First-principles data

| formula | space group | theory | ΔH<sub>f</sub> [eV/atom] |
|---|---|---|---|
| Mg2Ni3In | R-3m | PET-OMat-S (machine-learned potential) | -0.16 |